DFT results

Sc3Pt2Au (space group P4/mmm), Au_Sc (q = 0) defect (8-fold site), 24 atoms per supercell, pure elements as reference; r²SCAN; E_f: 1.41 eV
Pt4Cu3Al3 (space group P3m1), Va_Pt (q = 0) defect (next to 4 Al and 4 Cu), 30 atoms per supercell, pure elements as reference; rev-vdW-DF2 (remark: doubtful: it includes the strain energy of another functional's geometry); E_f: 1.51 eV
MoPt9In2 (space group P4/mmm), Va_Pt (q = 0) defect (site 2 of 4), 24 atoms per supercell, pure elements as reference; r²SCAN; E_f: 0.71 eV
chalcopyrite copper gallium diselenide, Ga_Cu (q = 0) defect, 32 atoms per supercell, pure elements as reference; LAK (remark: doubtful: it includes the strain energy of another functional's geometry); E_f: 2.79 eV
InGa6P3Sb4 (space group Cm), Va_P (q = 0) defect (site 1 of 3), 42 atoms per supercell, pure elements as reference; vdW-DF-cx (remark: doubtful: it includes the strain energy of another functional's geometry); E_f: 2.42 eV
Nb2W5Mo5 (space group C2/m), Va_Nb (q = 0) defect, 36 atoms per supercell, pure elements as reference; PET-MAD-S 1.6 (machine-learned potential); E_f: 3.43 eV
Ag8SeTe3 (space group P1), Va_Ag (q = 0) defect (next to 3 Ag, 1 Se and 3 Te), 24 atoms per supercell, pure elements as reference; LDA (remark: doubtful: it includes the strain energy of another functional's geometry); E_f: 0.62 eV
La2IrAgZn (space group P-1), Ag_Ir (q = 0) defect, 30 atoms per supercell, pure elements as reference; rev-vdW-DF2 (remark: doubtful: it includes the strain energy of another functional's geometry); E_f: 0.90 eV